N1 V2 (P-31m), B bound to the V vacancy, B coordinated by 1 N | r2SCAN | vibrational energy ħω of B in the fixed host (lowest of three modes): 46 meV | vibrational energy ħω of B in the fixed host (middle of three modes): 75 meV | vibrational energy ħω of B in the fixed host (highest of three modes): 89 meV
Nb4N3 (I4/mmm), B migration by the interstitial mechanism, on the way B takes a site of N and pushes that atom out, at the highest saddle for diffusion within the (001) plane, B next to 6 Nb, host N displaced off the lattice sites | r2SCAN | vibrational energy ħω of B in the fixed host (lower of two modes across the path): 62 meV | vibrational energy ħω of B in the fixed host (higher of two modes across the path): 119 meV
V (Im-3m), B trapped at a vacancy, B next to 14 V | r2SCAN (remark: run without spin, though r2SCAN would give the crystal moments) | vibrational energy ħω of B in the fixed host (lowest of three modes): 34 meV | vibrational energy ħω of B in the fixed host (middle of three modes): 34 meV | vibrational energy ħω of B in the fixed host (highest of three modes): 34 meV
Mo1 N1 (Pnma), interstitial B atom, ground-state configuration, B kicks out N and occupies its site, 1 N neighbours, host N off lattice sites | r2SCAN | vibrational energy ħω of B in the fixed host (lowest of three modes): 57 meV | vibrational energy ħω of B in the fixed host (middle of three modes): 68 meV | vibrational energy ħω of B in the fixed host (highest of three modes): 142 meV